[r2SCAN] InGaTe3 (space group C2/m): crystal density = 5.901 g cm⁻³, average nearest-neighbor distance = 2.781 Å, a-axis lattice constant = 18.35 Å, b lattice parameter = 4.302 Å, lattice parameter c = 8.318 Å, angle between the a and c axes of the conventional cell = 103.5 °
[rigid-ion Morse (force field)] Sn2GeSiO8 (space group P2/m), -3% biaxial strain in the (001) plane: ΔE vs. the undeformed cell = 24.71 meV/atom, average in-plane stress (tensile positive) = -13.05 GPa
[PBEsol] MnZnAl4Te8 (space group C2), +1% biaxial strain in the (001) plane, other dimensions held: average nearest-neighbor distance = 2.650 Å, shortest Mn–X distance (X in the first shell) = 2.683 Å, longest Mn bond length in the first coordination shell = 2.685 Å
[PBE] Ti3PtSi4 (space group Pm), +0.75% biaxial strain in the (010) plane: volume = 15.1 Å^3/atom
[TASK] HfTiZr2S8 (space group I-42m): calculated band gap = 1.25 eV
[LDA (VWN)] zinc-blende MgSe: calculated direct gap E_g,dir = 2.549 eV; vs experimental value: band gap = 4.05 eV (zinc blende, 300 K)
[PET-OMat-S (machine-learned potential)] KLaZrTiO6 (space group P2/m), at 6 GPa: volume = 12.8 Å^3/atom
[PBEsol] HfGeO4 (space group I-4m2): wavenumber of the lowest-lying optical phonon at the Brillouin zone centre (negative if imaginary) = 141.6 1/cm